Simulation summary

Within r²SCAN, a S dopant on a N site (site 6 of 8) in ZrTa4Nb3N8 [P3m1] (3.12% S-doped) is found to have a lattice parameter along the a axis of 2.992 Å, a unit-cell edge length c of 22.55 Å, a doped-site bond distance d_avg, averaged over the 6 nearest neighbours of 2.347 Å and a per-atom volume change ΔV/V_0 of 1.465 %.
Within PBEsol, In2BiSbO4 [P2/m] (remark: doubtful) is found to have a DOS within ~0.4 eV of E_F of 0.181 states/eV per atom.
Within r²SCAN, Ca3Cd4 [Immm] is found to have a Debye temperature (elastic) of 200.6 K.
A Co dopant on a Pd site in BaPdZn2 [Cmcm] (1 out of 8) was studied in SevenNet-0 (machine-learned potential), where its substitution energy equals 1.72 eV.